{"formula": "•C≡Si3 center with F added close to the SiO2/4H-SiC{0001} interface of model 3", "case": "0.9 Å into the 4H-SiC from interface 2, the C face, (000-1), of 4H-SiC against SiO2", "xc": "r²SCAN", "remark": "one site in one model; the site was built around H, so may be tight; a lower structure may be missing; not checked against measurements", "binding energy (positive if bound) relative to interstitial F 7.1 Å into the 4H-SiC (Fermi level at the VBM of 4H-SiC) [eV]": 4.40, "binding energy (positive if bound) relative to interstitial F 7.1 Å into the 4H-SiC (Fermi level at mid-gap of 4H-SiC) [eV]": 4.20, "binding energy (positive if bound) relative to interstitial F 7.1 Å into the 4H-SiC (Fermi level at the CBM of 4H-SiC) [eV]": 1.71}